Computed values

Compound	Symmetry	System	Functional	Remark	Result
CuAu-type MgIn	-	-	HSE06	-	formation energy -0.12 eV per atom
tetragonal AlNi₂Mo	P4/mmm	+1.5% [110]/[001] shear strain	SCAN	-	density of states within about 0.2 eV of the Fermi level 0.765 states/eV per atom; mean Fermi velocity 3.701 10⁵ m/s
Ruddlesden-Popper ZrBa₂O₄	-	biaxially strained by -3% in the (001) plane	RS-DDH+SOC	-	theoretical smallest direct gap 5.563 eV
hexagonal SnHf₂	P6₃/mmc	-	PBEsol	-	shear modulus (Hill average) 57.88 GPa; Young's modulus (Hill average) 150.2 GPa; elastic constant C11 212.9 GPa; elastic constant C12 106.4 GPa; elastic constant C13 53.71 GPa; elastic constant C33 259.0 GPa
orthorhombic Sc₄AsSe₃	Cmmm	biaxially strained by +2% in the (001) plane	r2SCAN	-	longest distance from Se to its first shell of neighbours 2.904 Å; strain normal to the (001) plane -1.368 %
orthorhombic Ga₃B₂As₄Sb	Imm2	-	PBEsol	-	bulk modulus 84 GPa
rhombohedral ordered Sc₀.₄In₀.₂Al₀.₄N	R3̄m	-	PBEsol	-	static dielectric constant 33.0
ilmenite-type zinc metatitanate	R3̄	biaxially strained by +2.4% in the (0001) plane	r2SCAN	without LO-TO splitting	highest zone-center phonon frequency 674 cm⁻¹